[PBEsol] Co at the Σ13 (320)[001] STGB in fcc Cu, area per solute atom of 0.69 nm² (remark: the same calculation in r2SCAN missed its lab check): segregation energy from a substitutional site in bulk Cu (negative if bound) (most stable site) = 0.19 eV
[r2SCAN with semicore states] amorphous Ga-Zn oxide (Ga:Zn = 5:1), O atom (bonded to 2 Ga and 1 Zn at 1.83 to 1.97 Å), defect-free, quenched sample 2 (remark: such values missed their lab check; a learned potential made the glass): quadrupole coupling C_Q of ¹⁷O = 5.47 MHz